Computed values

IrCoPtAl in P4mm, tetragonal
functional: r2SCAN
unit cell dimension a: 2.803 Å
c: 6.901 Å
ρ: 14.50 g/cm3
⟨d_NN⟩: 2.596 Å
closest atom–atom distance: 2.578 Å